AlGaYN3 (Cm), +1.5% uniaxial deformation along [001], cell otherwise fixed / LDA / calculated smallest direct gap: 2.598 eV